## Al(C2H5)2Cp adsorbed on Al-terminated Ni2Al3(10-11)
rev-vdW-DF2 results
remark: this method missed its lab check on binding energies; an adsorbate's ring lies on the surface, and has nearly left its metal; some starts fell apart, so it may be short-lived
Gibbs free energy change on adsorption (harmonic) at 200 °C and 10 Pa: -0.65 eV
Gibbs free energy change on adsorption (harmonic) at 300 °C and 10 Pa: -0.35 eV
Gibbs free energy change on adsorption (harmonic) at 400 °C and 10 Pa: -0.05 eV

## the gas-phase ligand exchange SnCl4 + SiF4 → SnCl3F + SiClF3
ωB97X-D3(BJ) results
internuclear separation of the reacting Sn–Cl bond in the first reactant: 2.28 Å
Mayer bond index for the Sn-Cl bond that reacts in the first reactant: 1.04
Hirshfeld charge q_Sn in reactant 1: 0.56 e
bond distance d(Si–F) (reactant 2, reacting bond): 1.57 Å
Mayer bond order of the reacting Si-F bond in the second reactant: 1.20
Hirshfeld charge of the silicon atom in the second reactant: 0.69 e

## adsorbed NbBr5 on the Si-terminated (10-12) surface of NbSi2 at a preadsorbed Si coverage of 13.7 atoms nm⁻², cell cross-section 1.53 nm^2
rev-vdW-DF2 results
remark: this method missed its lab check on clean surfaces; the surface itself rearranges; an adsorbed state may be short-lived; it may split as it lands; the layer has a lower arrangement that the search missed
adsorption energy relative to that on the clean surface (positive = destabilized): 0.94 eV

## gaseous TiC11H33N3Si3, the monomer of Ti2(hmds)2(C3H9NSi)2(NMe2)2 (C3H9NSi has SMILES C[Si](C)(C)[N-2]), from the crystalline phase in C2/c with Z_prim = 2
rev-vdW-DF2 results
dipole moment magnitude: 3.86 D

## InGaZnO4, recoiling O atom, layered, Ga/Zn-ordered structure, axes b < a < c, bonded to 1 Ga and 3 In, 182-atom cell at 0 K, kicked about 3° off [100], 62° from pointing at a bonded neighbour, on a line that passes 0.9 Å from the In atom 3.9 Å ahead, one trajectory after a recoil of 14.3 eV
r2SCAN molecular dynamics results
remark: may be off, as a trajectory didn't conserve energy well
distance of the primary knock-on atom (PKA) from its initial position at 28.67 fs: 2.75 Å
distance of the primary knock-on atom (PKA) from its initial position at 41.55 fs: 3.29 Å
distance of the primary knock-on atom (PKA) from its initial position at 63 fs: 3.87 Å
distance of the primary knock-on atom (PKA) from its initial position at 95.78 fs: 3.75 Å
distance of the primary knock-on atom (PKA) from its initial position at 140.78 fs: 3.83 Å
distance of the primary knock-on atom (PKA) from its initial position at 208.27 fs: 3.67 Å

## H interstitial in amorphous In-Al-O (In:Al = 2:1), q = -1, H–In = 1.91 and 2.17 Å, nearest O at 2.54 Å from H
DFT-r2SCAN results
remark: a learned potential made the glass; this method's wavenumbers just missed their lab check
top harmonic frequency among the H vibrations: 1181 cm-1
net atomic charge of H from Bader analysis: -0.48 e

## vitreous CaMgSi2O6, reaction Si-O + HF → Si-F + H-O of one molecule with one Si-O bond, for the bond with the lowest-lying transition state identified
PBE0-D3(BJ) on r2SCAN+rVV10 geometries results
remark: barely checked against measurements; a learned potential made the glass; probably about 0.2 eV too low, to judge by coupled cluster on molecules; the search is unsure in glasses with a metal; the molecule may have easier ways to react; the attacked bond doesn't fully break; includes the molecule's move from another atom, where it may react more easily
transition-state energy above the molecule's lowest state beside the bond: 0.09 eV

## hydrogen-terminated silicon (100)-(2×1) with one hydrogen atom at each end of every dimer, those unreacted Si-H bonds that were held in place (7 per cell) around the step Si-H* + SiPh(OMe)3 → Si-SiPh(OMe)2* + MeOH, supercell cross-section 1.2 nm²
finite-field PBEsol results
remark: not checked against measurements; each bond is taken as a local mode
total IR intensity of their stretching modes before the reaction step (electric field normal to the surface): 95 km/mol

## freestanding (001)-oriented antipolar Pbca Hf0.5Zr0.5O2 thin film with a thickness of 6 cation layers, indexed on a 10.0 × 5.2 × 5.1 Å cell, Hf and Zr in alternate planes, bare, doped with 1 Ti for Hf per 53 Å² cell, dopants in the second cation layer
one-shot HSE06 on r2SCAN+rVV10 orbitals and geometries results
remark: not checked against measurements; includes a lasting rearrangement of the host; the k-mesh can miss a band edge
ionization energy of the surface near the dopants: 8.12 eV
ionisation potential of the surface furthest from the dopants: 7.35 eV
surface electron affinity on the side of the slab closer to the dopants: 3.49 eV
far-side electron affinity: 2.72 eV
calculated energy gap (counting any surface states): 4.63 eV

## OSG (SiCOH) with one methyl group per three Si atoms (modeled as Si30C10O55H30), reaction Si-O + CH3OH → Si-OCH3 + H-O of one molecule with one Si-O bond, one bond chosen as representative, 1.62 Å long, coordination 4 O at the attacked Si and 2 Si at the leaving O, angle at that O 136°
rev-vdW-DF2 on r2SCAN+rVV10 geometries results
remark: the same calculation in r2SCAN+rVV10 missed its lab check on reaction energies; the glass is a bond-switching model
product-state energy with the free molecule plus empty glass as the zero of energy (negative = more stable): 0.68 eV

## short-circuited Ru/wz-Al0.67Sc0.33N/Ru heterostructure with all layers (0001)-oriented, 8 cation planes thick, ordered alloy with zigzag chains of the rarer cation, hcp Ru strained to fit the film, abrupt single-domain model, with 1 N added for each outermost cation at its top interface, at the bottom electrode
PBEsol on r2SCAN+rVV10 geometries results
remark: the same calculation in r2SCAN+rVV10 missed its lab check; includes any change in the interface's bonding
n-type SBH difference between polarization states (away from minus toward the electrode): -0.05 eV

## MoBr4 on Mo3Si(110) with Si termination and an H precoverage of 14.8 per nm², cell cross-section 1.35 nm^2
RPBE//rev-vdW-DF2 results
remark: the same calculation in rev-vdW-DF2 missed its lab check on clean surfaces; the layer rearranges into a higher form than its reference, and a lower one may exist; an adsorbed state may be short-lived
Ead (negative = bound): -1.06 eV